* La-Ta co-doped m-Hf<sub>0.5</sub>Zr<sub>0.5</sub>O<sub>2</sub> (P21/c), 6.25 cat% La and 6.25 cat% Ta, polar-phase (001) in-plane lattice, ε<sub>∥</sub> = +2%, this phase in its lowest-energy epitaxial orientation, single quasirandom Hf<sub>14</sub>Zr<sub>14</sub>La<sub>2</sub>Ta<sub>2</sub>O<sub>64</sub> supercell: LDA (remark: not checked against measurements) shortest edge of the pseudocubic cell 5.121 Å, middle edge of the pseudocubic cell 5.135 Å, longest edge of the pseudocubic cell 5.320 Å
* hydroxylated α-Al2O3(0001), with 15.3 bridging OH per nm², surface O atom (bonded to 2 Al, and to Si of the adsorbate; level with the adsorbate-free surface's top heavy atom; one of 2 alike) beside the adsorbed product of the step O-H* + O-SiCl3* → (O)2SiCl2* + HCl (earlier: SiCl4 binds at O-H and loses Cl as HCl), coverage 0.73 per nm²: r2SCAN+rVV10 (remark: the product may have lower forms) shortest bond length O-Al 1.83 Å, longest bond length O-Al 2.08 Å, bond length O-Si (to the adsorbate) 1.63 Å
* clean Si(111)(2×2), adatom–rest-atom model, Al atom (in C2H6Al; bonded to 2 C, and to 2 Si of the surface) of reacted AlMe3 (split into C2H6Al (on Si) and CH3 (on Si)), surface coverage 0.65 nm⁻²: r2SCAN on r2SCAN+rVV10 geometries (remark: the real surface's full reconstruction is left out; other products may be lower) Bader charge of Al (ground state) 2.10 e, Bader charge of Al (with the core hole, counting its charge) 1.42 e, adsorbate's gain of Bader electrons with the core hole (which overstates the charge transfer) 1.21
* clean Ru(0001), band of the scissor of CH2 bonded to C and Zn (one mode per cell) at the reacting site before the step ZnEt* → Zn* + Et* (earlier: ZnEt2 dissociates at its bond to Et), cell covering 1.0 square nanometres: rev-vdW-DF2 (remark: such values missed their lab check in r2SCAN+rVV10) harmonic wavenumber 1396 cm-1
* bare Mo(110), C atom (in C8H20N2Si; bonded to 2 H, N and C; C-N 1.49 Å, C-C 1.52 Å) of reacted SiH2(NEt2)2 (split into C8H21N2Si (on Mo) and H (on Mo)), coverage 0.65 per nm²: RPBE ΔSCF on r2SCAN+rVV10 geometries (remark: its lab check passed, but had no case like this; other products may be lower) core-level C 1s binding energy (from the Fermi level, calibrated to one measured line) 285.88 eV
* am-In<sub>2</sub>O<sub>3</sub>, O atom (bonded to 4 In; 3.10 Å from the defect) at an O vacancy holding one H (charge +1; as H on metal; the missing O was bonded to 4 In; nearest metals In at 2.0 Å, In at 2.4 Å, In at 2.5 Å, In at 2.6 Å and In at 3.4 Å): r2SCAN (remark: not checked against measurements; a learned potential made the glass; without the cell's charged background, about 0.2 eV higher per unit of positive charge; with the core hole its sign may differ) initial-state O 1s binding-energy shift (relative to its element's mean in the defect-free film) -0.19 eV, initial-state O 1s binding-energy shift (relative to the same atom without the defect) 0.12 eV
* cubic AlAs, complex of a substitutional O impurity at the As site and a substitutional C impurity at the As site, charge 0, Cs symmetry, local vibrational mode: the 11th highest of 12 found about its light atoms, in a phonon gap: r2SCAN (remark: its lab check passed, but had no case like this; further local modes may be missing) isotope shift of the harmonic wavenumber (¹⁸O in place of ¹⁶O at the defect's O) -1.8 cm-1
* isolated Br atom on a free-standing pristine graphene sheet: transition-state theory on r2SCAN+rVV10 (remark: not checked against measurements; bonds of the sheet break open; the atom probably desorbs more easily than it passes; rough, by a factor of ten or more; no tunnelling) log10 of the rate of crossing the barrier through the sheet in s⁻¹ (from where it lands, 25 °C) -241.9, log10 of the prefactor for crossing the barrier through the sheet in s⁻¹ (from where it lands, 25 °C) 11.1, log10 of the rate of crossing the barrier through the sheet in s⁻¹ (from where it lands, 400 °C) -100.9, log10 of the prefactor for crossing the barrier through the sheet in s⁻¹ (from where it lands, 400 °C) 11.2